At the r²SCAN level, Ba3Pd3Zn3Ga2Si [Cm] shows a formation energy of -0.53 eV per atom.